DFT results

Within r2SCAN + SOC, electrons in Ca6TiO8 (Fm-3m) is found to have a S at carrier concentration 1e+18 cm⁻³ and T = 300 K of -679 μV/K, a S at carrier concentration 1e+19 cm⁻³ and T = 300 K of -481 μV/K, a S at carrier concentration 1e+20 cm⁻³ and T = 300 K of -288 μV/K and a S at carrier concentration 1e+21 cm⁻³ and T = 300 K of -122 μV/K.
Within HSE06 + SOC, electrons in KH3F4 (R-3c) is found to have a S at carrier concentration 1e+18 cm⁻³ and T = 600 K of -515 μV/K, a S at carrier concentration 1e+19 cm⁻³ and T = 600 K of -318 μV/K and a S at carrier concentration 1e+20 cm⁻³ and T = 600 K of -139 μV/K.
tetragonal Mg$_6$ZnVO$_8$ (P4/mmm, No. 123) was studied in DFT-HSE06, where its optical permittivity ε$_{opt}$ equals 3.38, its optical refractive index equals 1.84, its birefringence magnitude equals 0.026, its reflectance in the transparent region below the gap equals 0.087 and its optical polarizability equals 16.0 Å³ per formula unit.
Valence-band holes in tetragonal Pb$_3$SnTe$_4$ (P4/mmm, No. 123) was studied in r2SCAN + SOC (remark: The undoped crystal's own electrons and holes change the coefficient by 10 μV/K or more up to 10¹⁹ per cm³ at 300 K, up to 10¹⁹ at 600 K and up to 10²⁰ at 900 K, and the second set's often at heavier doping and lower temperature too. Those values, of which some even have their sign reversed, hang on the gap, and on giving electrons and holes the same relaxation time. r2SCAN usually makes a gap too narrow. HSE06 gives these bands a gap of 0.06 eV), where its S at carrier concentration 1e+18 cm⁻³ and T = 300 K equals 21 μV/K, its S at carrier concentration 1e+19 cm⁻³ and T = 300 K equals 121 μV/K, its S at carrier concentration 1e+20 cm⁻³ and T = 300 K equals 92 μV/K and its S at carrier concentration 1e+21 cm⁻³ and T = 300 K equals 37 μV/K.
Within HSE06 + SOC, hexagonal Na3P (P63/mmc) is found to have an intrinsic thermopower at 600 K with a scattering rate proportional to the density of states of -852 μV/K and an intrinsic thermopower at 900 K with a scattering rate proportional to the density of states of -544 μV/K.
Within DFT-PBEsol, monoclinic Ti$_4$CN$_3$ (P2/c, No. 13) is found to have a maximum phonon energy of 85 meV.
Within HSE06 + SOC, tetragonal ordered In$_{0.5}$Al$_{0.5}$Te (I4/mcm, No. 140) is found to have an intrinsic thermopower at 300 K with a scattering rate proportional to the density of states of -52 μV/K, an intrinsic thermopower at 600 K with a scattering rate proportional to the density of states of -44 μV/K and an intrinsic thermopower at 900 K with a scattering rate proportional to the density of states of -41 μV/K.
Within DFT-r2SCAN, monoclinic BaMg$_2$Si$_2$O$_7$ (C2/c, No. 15) is found to have a vibrational free energy F$_{vib}$ at T = 50 K of 83 meV per atom, a vibrational free energy F$_{vib}$ at T = 100 K of 81 meV per atom, a vibrational free energy F$_{vib}$ at T = 200 K of 73 meV per atom, a vibrational free energy F$_{vib}$ at T = 298 K of 58 meV per atom, a vibrational free energy F$_{vib}$ at T = 600 K of -20 meV per atom and a vibrational free energy F$_{vib}$ at T = 1000 K of -177 meV per atom.
BaSrAuP (F-43m) (at 300 K) was studied in r2SCAN+rVV10, where its frequency ω at which the normalized cumulative κ$_L$ reaches 50% equals 49 cm⁻¹ and its frequency ω at which the normalized cumulative κ$_L$ reaches 90% equals 161 cm⁻¹.
tetragonal Ag$_3$Ga$_2$AlSe$_6$ (I$\bar{4}$, No. 82) was studied in DFT-r2SCAN, where its static ε$_r$ equals 9.8.
Valence-band holes in triclinic TeO$_2$ (P$\bar{1}$, No. 2) was studied in r2SCAN + SOC, where its S at carrier concentration 1e+18 cm⁻³ and T = 600 K equals 766 μV/K, its S at carrier concentration 1e+19 cm⁻³ and T = 600 K equals 568 μV/K, its S at carrier concentration 1e+20 cm⁻³ and T = 600 K equals 370 μV/K and its S at carrier concentration 1e+21 cm⁻³ and T = 600 K equals 169 μV/K.
Within r2SCAN + SOC, electrons in the conduction band of trigonal K$_2$PdC$_2$ (P$\bar{3}$m1, No. 164) is found to have a S at carrier concentration 1e+18 cm⁻³ and T = 900 K of -642 μV/K, a S at carrier concentration 1e+19 cm⁻³ and T = 900 K of -445 μV/K, a S at carrier concentration 1e+20 cm⁻³ and T = 900 K of -252 μV/K and a S at carrier concentration 1e+21 cm⁻³ and T = 900 K of -90 μV/K.